Simulation summary

crystal; system; theory; remark; result
Ta at the (10-11)[1-210] symmetric tilt grain boundary in hcp Ru; substituting for Ru, 2.53 solute atoms per nm²; PBEsol + Landauer transport; "the same calculation in r2SCAN missed its lab check on pure metals' clean boundaries; may not be converged"; "specific resistance added to the clean boundary's 0.117 fΩ m²; specific resistance 0.401 fΩ m²; mean electron reflection probability 39.3 %; Landauer conductance per area 0.9807 ×10¹⁵ S/m²"
S at the Σ5 (310)[001] symmetric tilt grain boundary in fcc Cu; substituting for Cu, 4.95 solute atoms per nm²; LAK + Landauer transport; "the same calculation in r2SCAN missed its lab check on pure metals' clean boundaries; the solute changed the boundary's structure"; "specific resistance added to the clean boundary's 0.546 fΩ m²; specific resistance 0.704 fΩ m²; mean electron reflection probability 44.5 %; Landauer conductance per area 0.6329 ×10¹⁵ S/m²"
interstitial F at the Σ9 (221)[1-10] symmetric tilt grain boundary in CsCl-type NiAl; 1.35 solute atoms per nm²; PBEsol + Landauer transport; "the same calculation in r2SCAN missed its lab check on pure metals' clean boundaries; a lower structure may exist; may not be converged"; "specific resistance added to the clean boundary's 0.11 fΩ m²; specific resistance 1.17 fΩ m²; mean electron reflection probability 55.5 %; Landauer conductance per area 0.4740 ×10¹⁵ S/m²"
N at the Σ3 (111)[11̄0] STGB in bcc Mo; interstitial dopant, areal concentration 2.91×10¹⁸ m⁻²; LAK + Landauer transport; the same calculation in r2SCAN missed its lab check on pure metals' clean boundaries; "specific resistance added to the clean boundary's 0.041 fΩ m²; specific resistance 0.846 fΩ m²; mean electron reflection probability 49.6 %; Landauer conductance per area 0.5864 ×10¹⁵ S/m²"
Si-decorated Σ5 (210)[001] symmetric tilt GB in face-centred cubic Rh; Rh-site substitution, solute areal density 3.1 nm⁻²; r²SCAN + Landauer transport; "this method missed its lab check on pure metals' clean boundaries; the solute changed the boundary's structure; may not be converged"; "specific resistance added to the clean boundary's 0.228 fΩ m²; specific resistance 0.537 fΩ m²; mean electron reflection probability 55.9 %; Landauer conductance per area 1.040 ×10¹⁵ S/m²"
interstitial C at the Σ5(310)[001] STGB in CsCl-type RuAl; areal solute density 1.18 atoms/nm²; PBEsol + Landauer transport; "the same calculation in r2SCAN missed its lab check on pure metals' clean boundaries; may not be converged"; "specific resistance added to the clean boundary's -0.3 fΩ m²; specific resistance 1.95 fΩ m²; mean electron reflection probability 71.9 %; Landauer conductance per area 0.3689 ×10¹⁵ S/m²"
Ta substituting for Co at the Σ11 (113)[1-10] symmetric tilt grain boundary in fluorite CoSi2; 2.13 solute atoms per nm²; r²SCAN + Landauer transport; "this method missed its lab check on pure metals' clean boundaries; may not be converged"; "specific resistance added to the clean boundary's 0.5 fΩ m²; specific resistance 2.48 fΩ m²; mean electron reflection probability 66.6 %; Landauer conductance per area 0.2682 ×10¹⁵ S/m²"
Al-decorated Σ11 (113)[11̄0] STGB of FCC Ir; Ir-site substitution, solute areal density 2.72 nm⁻²; PBEsol + spin-orbit coupling + Landauer transport; "the same calculation in r2SCAN missed its lab check on pure metals' clean boundaries; may not be converged"; "specific resistance added to the clean boundary's 0.186 fΩ m²; specific resistance 0.514 fΩ m²; mean electron reflection probability 49.9 %; Landauer conductance per area 0.9712 ×10¹⁵ S/m²"
P substituting for Al at the (101)[010] symmetric tilt grain boundary in θ-CuAl₂; areal solute density 4.34 atoms/nm²; PBEsol + Landauer transport; "the same calculation in r2SCAN missed its lab check on pure metals' clean boundaries; a lower structure of the clean boundary exists; may not be converged"; "specific resistance added to the clean boundary's 0.427 fΩ m²; specific resistance 1.06 fΩ m²; mean electron reflection probability 51.9 %; Landauer conductance per area 0.4872 ×10¹⁵ S/m²"
interstitial O at the (112)[1-10] symmetric tilt grain boundary in C11b MoSi2; areal solute density 4.89 atoms/nm²; LAK + Landauer transport; "the same calculation in r2SCAN missed its lab check on pure metals' clean boundaries; may not be converged; sensitive to the cell, as the crystal has few channels"; "specific resistance added to the clean boundary's -5.7 fΩ m²; specific resistance 10.7 fΩ m²; mean electron reflection probability 55.5 %; Landauer conductance per area 0.05186 ×10¹⁵ S/m²"
C_i at the asymmetric 104° (2 3̄ 5)/(1̄ 0 1̄) GB in NiSi (MnP type); MLFF-screened site, rank 47 out of 147 counting from the most stable, areal solute concentration 0.79 atoms/nm²; r²SCAN + Landauer transport; "this method missed its lab check on pure metals' clean boundaries; the solute changed the boundary's structure; may depend on the cell's size; may not be converged"; "specific resistance added to the clean boundary's 0.050 fΩ m²; specific resistance 1.99 fΩ m²; mean electron reflection probability (incident from the (2 -3 5) grain) 52.6 %; mean electron reflection probability (incident from the (-1 0 -1) grain) 56.1 %; Landauer conductance per area 0.2738 ×10¹⁵ S/m²"
L12 Al₃Sc Σ5 (310)[001] symmetric tilt boundary with Ti replacing Sc; areal solute density 0.95 atoms/nm²; r²SCAN + Landauer transport; "this method missed its lab check on pure metals' clean boundaries; may not be converged"; "specific resistance added to the clean boundary's -0.040 fΩ m²; specific resistance 1.75 fΩ m²; mean electron reflection probability 50.4 %; Landauer conductance per area 0.2872 ×10¹⁵ S/m²"
P substituting for Ti at the (131) twin boundary in C54 TiSi₂; coverage of 2.74 solute atoms per nm², with c the longest axis and a the shortest; PBEsol + Landauer transport; "the same calculation in r2SCAN missed its lab check on pure metals' clean boundaries; may not be converged"; "specific resistance added to the clean boundary's -0.16 fΩ m²; specific resistance 1.76 fΩ m²; mean electron reflection probability 52.3 %; Landauer conductance per area 0.2968 ×10¹⁵ S/m²"